DFT results

An H atom (neighbours Ga at 1.61 Å (which has 3 O), Zn at 1.77 Å (3 O); nearest O at 2.62 and 2.76 Å) at an O vacancy holding one H (charge +1; as H on metal; the missing O was bonded to 2 Ga and 1 Zn; nearest metals Ga at 1.8 Å, Zn at 2.0 Å, Ga at 2.8 Å, In at 2.9 Å and In at 3.4 Å) in amorphous InGaZnO4 was studied in HSE06 on r²SCAN geometries (remark: such values missed their lab check, which had only other elements; a learned potential made the glass; includes a lasting rearrangement of the glass), where its ²H quadrupolar coupling constant (C_Q) equals 0.074 MHz and its EFG tensor asymmetry equals 0.35.